DFT results

Compound & Symmetry & Case & Method & Remark & Result \\
\hline
monoclinic Tl$_2$PbSnTe$_4$ & C2/m & - & DFT-PBEsol & - & V/N 31.6 Å³ per atom \\
monoclinic Ti$_4$HfRuC$_2$N$_4$ & C2 & - & DFT-PBE & doubtful: it includes the strain energy of another functional's geometry & formation enthalpy -1.14 eV/atom \\
WZ aluminum arsenide & - & Ge dopant on an Al site (GeAl), 1 out of 18 & RPBE & doubtful & total magnetic moment per cell 0.250 μ_B; highest spin magnetic moment among all atomic sites 0.037 μ_B \\
GaTe (gallium telluride) & - & 2D sheet & WC & - & EA 3.63 eV \\